Simulation summary

magnesium zinc oxide (Mg6ZnO7) (Immm, No. 71)
functional: DFT (r2SCAN)
hole mass (harmonic mean over directions): 2.169 m_e

Cr-Co compound CrCo5 (P-62m, No. 189), fixed CrIr5 cell
functional: DFT (r2SCAN)
remark: doubtful
density of states within about 0.2 eV of the Fermi level: 0.983 states/eV per atom
spin polarisation near the Fermi level: -51.12 %
largest spin moment on one atom: 3.567 μB

sodium barium arsenide (NaBaAs) (P6_3/mmc, No. 194)
functional: hybrid DFT (HSE06)
volume: 30.9 Å³ per atom

ordered Si0.5Ge0.125Sn0.375 (P-43m, No. 215)
functional: DFT-PBEsol
volume: 25.5 Å³ per atom

HfZrCSb (P63mc)
functional: DFT (r2SCAN)
phonon-limited resistivity at 300 K: 25.3 μΩ cm

yttrium rhodium nickel boride (YRh2NiB) (P4/mmm, No. 123)
functional: DFT-PBEsol
elastic constant C33: 325.5 GPa
elastic constant C44: 64.50 GPa
Poisson's ratio (Hill average): 0.305
longitudinal speed of sound in a polycrystal: 5.870 km/s
transverse speed of sound in a polycrystal: 3.110 km/s
elastic Debye temperature: 433.1 K

Ba3GeO5 (P-43m, No. 215)
functional: DFT-PBEsol
shear modulus (Hill average): 24.33 GPa
Young's modulus (Hill average): 66.09 GPa
elastic constant C11: 101.2 GPa
elastic constant C12: 66.23 GPa
elastic constant C44: 30.37 GPa
Poisson's ratio (Hill average): 0.359

Mo3S3Se2Te (P3m1, No. 156), uniaxial strain ε = +1.6% along [1-100]
functional: GFN1-xTB (tight binding)
remark: doubtful: it relaxed to a cell whose proportions differ from the given one's by over 8%
lowest optical phonon at the zone centre (negative if imaginary): 18.29 cm⁻¹

Co-Pt-Ni-Al compound Co2PtNiAl2 (P4mm, No. 99)
functional: DFT-PBEsol
density of states within about 0.2 eV of the Fermi level: 0.816 states/eV per atom
spin polarisation near the Fermi level: -41.41 %
shear modulus (Hill average): 94.17 GPa
Young's modulus (Hill average): 244.9 GPa
elastic constant C11: 295.7 GPa
elastic constant C12: 140.0 GPa

ZnCN2 (R-3m)
functional: PET-MAD-S 1.6 (machine-learned potential)
remark: without LO-TO splitting
highest zone-center phonon: 2011 cm⁻¹

Sc2ZnSnN4 (Pm)
functional: MACE-MPA-0+D3(BJ) (machine-learned potential)
shear modulus (Hill average): 39.02 GPa
Young's modulus (Hill average): 106.1 GPa
Poisson's ratio (Hill average): 0.359
longitudinal speed of sound in a polycrystal: 5.972 km/s
transverse speed of sound in a polycrystal: 2.800 km/s
elastic Debye temperature: 391.6 K

manganese vanadium cobalt silicide (MnVCo6Si4) (C2/m, No. 12), fixed MnVCo6Ga4 cell
functional: DFT (r2SCAN)
magnetic moment: 0.83 μB per atom

palladium gallium sulfide (PdGa2S4) (C2/m, No. 12)
functional: rVV10
density: 4.168 g/cm³
mean distance to the nearest neighbour: 2.353 Å
lattice constant a: 6.509 Å
lattice constant b: 3.752 Å
lattice constant c: 12.21 Å
β of the conventional cell: 90.21 °

vanadium tantalum niobium carbide (VTa2NbC4) (P4/mmm, No. 123)
functional: DFT-PBEsol
lowest optical phonon at the zone centre (negative if imaginary): 112.1 cm⁻¹

strontium niobium oxide (Sr2NbO4) (I4/mmm, No. 139), uniaxial strain ε = +1% along [110]
functional: MACE-MPA-0 (machine-learned potential)
lowest optical phonon at the zone centre (negative if imaginary): 51.47 cm⁻¹

iron gallium silicide (Fe3GaSi2) (P6/mmm, No. 191)
functional: BEEF-vdW
magnetic moment: 0.00 μB per atom

KRb3Sr4Bi4 (I4mm), +1.2% biaxial strain in the (001) plane
functional: DFT (r2SCAN)
remark: without LO-TO splitting
highest zone-center phonon: 143 cm⁻¹

CdGePAs (I2_12_12_1, No. 24)
functional: DFT (LDA)
theoretical band gap: 0.35 eV

Pb4SSe2Te (R3m, No. 160)
functional: DFT-PBEsol
elastic constant C33: 74.60 GPa
elastic constant C44: 47.86 GPa
Poisson's ratio (Hill average): 0.263
longitudinal speed of sound in a polycrystal: 3.348 km/s
transverse speed of sound in a polycrystal: 1.899 km/s
elastic Debye temperature: 205.0 K

stannite-type Cu2ZnGeS4, uniaxial strain ε = +1.6% along [001]
functional: hybrid DFT (HSE06)
remark: without LO-TO splitting
highest zone-center phonon: 387 cm⁻¹

ordered Sc0.5In0.5N (R-3m, No. 166), +0.8% isotropic strain within the (0001) plane
functional: hybrid DFT (HSE06)
theoretical band gap: 3.11 eV

calcium indium oxide (Ca3InO) (Pm-3m, No. 221)
functional: DFT (r2SCAN)
density of states within about 0.2 eV of the Fermi level: 0.631 states/eV per atom
Drude plasma energy (mean over directions): 3.846 eV
resistivity times mean free path, ρλ (mean over directions): 15.64 10⁻¹⁶ Ω m²

L12 TaCo3, +1.5% isotropic strain within the (001) plane
functional: hybrid DFT (HSE06)
remark: without LO-TO splitting
highest zone-center phonon: 306 cm⁻¹

Ca4MgTe4S (Immm, No. 71)
functional: HISS
highest zone-centre vibration of the computed cell: 274.4 cm⁻¹